{"formula": "Zn₃CdTe₄", "sg": "P4̄3m", "xc": "HSE06+D3", "net magnetic moment μ [Bohr magnetons per atom]": 0.0}
{"formula": "PdSr₃Ge₃", "sg": "C2/m", "xc": "r2SCAN+rVV10", "net magnetic moment μ [Bohr magnetons per atom]": 0.0}
{"formula": "TbIG garnet", "xc": "r2SCAN+U", "remark": "4f moments left out", "net magnetic moment μ [Bohr magnetons per atom]": 0.2, "lab value": "saturation moment per atom 0.91 μB (garnet, saturation moment at 0 K)"}
{"formula": "Tl2(IO3)3", "sg": "P-1", "xc": "r2SCAN meta-GGA", "net magnetic moment μ [Bohr magnetons per atom]": 0.0}
{"formula": "Tl₃Er₅", "sg": "I4/mcm", "xc": "r2SCAN+rVV10", "remark": "4f moments left out", "net magnetic moment μ [Bohr magnetons per atom]": 0.0}
{"formula": "Sc₃Sb₂Se", "sg": "P3̄m1", "xc": "r2SCAN+rVV10", "net magnetic moment μ [Bohr magnetons per atom]": 0.0}
{"formula": "Mg₂Sc₂Y", "sg": "Cmcm", "xc": "r2SCAN meta-GGA", "remark": "the magnetic order is undecided", "net magnetic moment μ [Bohr magnetons per atom]": 0.3}
{"formula": "WCo2B4", "sg": "Immm", "xc": "r2SCAN meta-GGA", "net magnetic moment μ [Bohr magnetons per atom]": 0.0}
{"formula": "low-temperature tetragonal CoLa₂O₄", "xc": "r2SCAN meta-GGA", "net magnetic moment μ [Bohr magnetons per atom]": 0.0}
{"formula": "NiZr₂P₂", "sg": "P6₃/mmc", "xc": "r2SCAN meta-GGA", "net magnetic moment μ [Bohr magnetons per atom]": 0.0}
{"formula": "SrAs2P", "sg": "C2/m", "xc": "r2SCAN+rVV10", "net magnetic moment μ [Bohr magnetons per atom]": 0.0}
{"formula": "CdAu4Ge2S7", "sg": "Cc", "xc": "HSE06 hybrid DFT", "net magnetic moment μ [Bohr magnetons per atom]": 0.0}